First-principles data

With BEEF-vdW, we obtain for trigonal RuPt₂ (P3̄m1) a lowest optical phonon at the zone centre (negative if imaginary) of 72.69 cm⁻¹. With HISS, we obtain for tetragonal LaTiIr₂Ga (I4̄m2) a lowest optical phonon at the zone centre (negative if imaginary) of 85.72 cm⁻¹.